Within DFT (LDA), MoZrN₂ [P3̄m1] is found to have a volume of 11 A^3/atom.